Simulation summary

crystal; symmetry; case; functional; remark; A_iso(²⁹Si) [MHz]; silicon-29 dipolar hyperfine coupling constant (A∥ − A_iso)/2 [MHz]
diamond cubic Si; Fd-3m; C on Si's site next to a vacancy of Si, charge +1, spin 1/2, about C3v symmetry, nucleus: Si with 4 Si at 2.35 to 2.41 Å, 3.75 Å from the atom with the most spin, mean of 6 alike; DD-PBE0 on HSE06 geometries; "sensitive to the k-mesh; the isotropic part lacks core polarization"; -6.19; -1.48
4H-SiC; P63mc; O on C's site next to O on C's site, 4H polytype, charge +1, spin 1/2, on the hexagonal site of C and the hexagonal site of C, about C1 symmetry, nucleus: Si with 1 O at 1.68 Å, 2 C at 1.87 to 1.88 Å and 1 Si at 2.36 Å, 3.06 Å from the atom with the most spin; hybrid DFT (HSE06); "this charge is never the stable one; the isotropic part lacks core polarization"; -54.3; -9.49
alpha-quartz silicon dioxide; -; O_{i}-O_{i} pair, charge -1, spin 1/2, about C1 symmetry, nucleus: Si with 4 O at 1.59 to 1.63 Å, 3.21 Å from the atom with the most spin; hybrid DFT (HSE06); the isotropic part lacks core polarization; -0.03; -0.53
sinoite (disilicon dinitride oxide); -; N_{O}-H_{i} pair, charge -1, spin 1/2, about Cs symmetry, nucleus: Si with 1 O at 1.63 Å and 3 N at 1.71 to 1.73 Å, 3.02 Å from the atom with the most spin, mean of 2 alike; DD-PBE0 on HSE06 geometries; "this charge is never the stable one; the isotropic part lacks core polarization"; -50.0; -2.26
β-silicon nitride; P63/m; v_{Si}, charge 0, spin 1, about Cs symmetry, nucleus: Si with 4 N at 1.73 to 1.74 Å, 4.38 Å from the atom with the most spin, mean of 2 alike; r2SCAN on HSE06 geometries; the isotropic part lacks core polarization; -1.78; -0.36
hafnon (hafnium orthosilicate); -; v_{O}-v_{O} pair, charge -1, spin 1/2, about C1 symmetry, nucleus: Si with 3 O at 1.68 to 1.70 Å, 2.75 Å from the atom with the most spin; hybrid DFT (HSE06); "this charge is never the stable one; the isotropic part lacks core polarization"; -6.03; -6.30